## rhombohedral AgBi₂Te₄ in R-3m, (0001) face
r2SCAN results
energy of adsorption of COOH (r²SCAN meta-GGA): -0.01 eV

## triclinic GdSn₂V₈SbO₂₈ in P-1
r2SCAN results
modulus of elasticity in shear: 26 GPa
Young's modulus E: 70 GPa

## hexagonal Ni₂Ge in P6₃/mmc, (11-20) face
r2SCAN results
remark: on (11−20), with the saddle 0.54 eV below the gas
r²SCAN barrier height Eb for dissociative chemisorption of gaseous H₂S: 0.00 eV

## orthorhombic Ta₁₁Ru₆Hg₂ in Cmmm, (010) face
the study of adsorption in HSE06 (starting from r2SCAN's structures) results
E_ads(O) from HSE06: 2.51 eV

## cubic Ag₄(SO₄)Te in P2₁3
G0W0@r2SCAN (with r2SCAN's spin-orbit coupling added) results
computed Eg^dir (G0W0+SOC): 1.93 eV
computed Eg,dir − Eg (G0W0+SOC): 0.04 eV

## tetragonal Hf₅Tl₂Te₂ in I4/mmm
r2SCAN+rVV10 results
modulus of elasticity in shear: 40 GPa
Young's modulus E: 101 GPa

## trigonal Mg₂Mo₂C in P-3m1
r2SCAN-L results
D_calc: 5.32 g/cm^3

## monoclinic Ti₅Re₃OsPd in Pm, (20-1) face
r2SCAN results
surface energy γ: 3.0 J/m2